Calculated properties

single Mo adatom at an A step (with a square microfacet) of Ti(0001) by GGA-PBEsol (remark: the same calculation in r2SCAN+rVV10 missed its lab check on barriers; the adatom is metastable, as it's lower once it enters or rearranges the surface; it may sink or react before it hops) -> hop barrier for an adatom attached at the step's foot, moving along the step 0.445 eV, step-edge crossing barrier for a downward hop, referenced to the adatom at the upper edge 1.758 eV, step-edge exchange barrier for downward transport, referenced to the adatom at the upper edge 0.093 eV
isolated Hf adatom at a close-packed step edge of W(110) by r2SCAN+rVV10 (remark: this method missed its lab check on barriers; the slab's magnetism may be an artefact) -> hop barrier for an adatom attached at the step's foot, moving along the step 0.646 eV, Ehrlich–Schwoebel barrier for hopping (step-descent saddle energy minus terrace saddle energy) 1.709 eV, Ehrlich–Schwöbel barrier via atomic exchange (saddle-point energy at the step minus that on the terrace) 1.617 eV
single In adatom at a close-packed step of fcc Co(100) by r2SCAN+rVV10 (remark: this method missed its lab check on barriers) -> hop barrier for an adatom attached at the step's foot, moving along the step 0.170 eV
isolated Ti adatom at a close-packed step edge of Au(100) by GGA-PBEsol (remark: the same calculation in r2SCAN+rVV10 missed its lab check on barriers; the adatom is metastable, as it's lower once it enters or rearranges the surface) -> hop barrier for an adatom attached at the step's foot, moving along the step 0.643 eV
adsorbed Nb monomer at a type-B step (triangular microfacet) on Pt(111) by RPBE (remark: the same calculation in r2SCAN+rVV10 missed its lab check on barriers; the adatom is metastable, as it's lower once it enters or rearranges the surface; the program warned about an electronic state) -> hop barrier for an adatom attached at the step's foot, moving along the step 0.484 eV, step-edge exchange barrier for downward transport, referenced to the adatom at the upper edge 0.096 eV, Ehrlich–Schwöbel barrier via atomic exchange (saddle-point energy at the step minus that on the terrace) 0.139 eV